Simulation summary

1. hcp Cd (space group P63/mmc), at 2 GPa: LDA density of electronic states g(E) within roughly 0.2 eV on either side of the Fermi level 0.251 states/eV per atom